First-principles data

DFT (r2SCAN) predicts that the Ba₃PbSn₁₂O₁₆ (112̄0) surface [P6̄] has a surface energy per unit area of 0.43 J/m². r2SCAN+rVV10 gives the (001) surface of Zr2SiAsSe2 [P-4m2] a surface energy per unit area of 0.35 J/m². DFT (r2SCAN) gives the LiSc₄Pt₃ (112) surface [I4/mmm] a surface energy per unit area of 1.42 J/m². DFT (r2SCAN) gives the (311) surface of EuH [Fm-3m] a surface energy per unit area of 0.64 J/m². DFT (r2SCAN) gives the Ca₂Pd₇ZnP₃ (101) surface [I4̄m2] a surface energy per unit area of 1.28 J/m². DFT (r2SCAN) gives the HoSc₂Fe₉ (022̄1) surface [R3̄m] a surface energy per unit area of 1.96 J/m². DFT (r2SCAN) predicts that the Lu₂Ir₃B₆ (131) surface [Cmmm] has a surface energy per unit area of 2.26 J/m². DFT (r2SCAN) predicts that the (001) surface of Pt6AlSn [P4/mmm] has a surface energy per unit area of 1.74 J/m². DFT (r2SCAN) gives the Fe₈Co₂Ga (010) surface [C2/m] a surface energy per unit area of 2.43 J/m². DFT (r2SCAN) predicts that the MgIn₁₆Ge₇Te₃₂ (101) surface [I4̄] has a surface energy per unit area of 0.18 J/m². r2SCAN+rVV10 gives the MgIn₂Te₄ (102) surface [I4̄] a surface energy per unit area of 0.51 J/m². DFT (r2SCAN) predicts that the Ni₃InN (310) surface [Pm3̄m] (non-spin-polarized) has a surface energy per unit area of 1.41 J/m².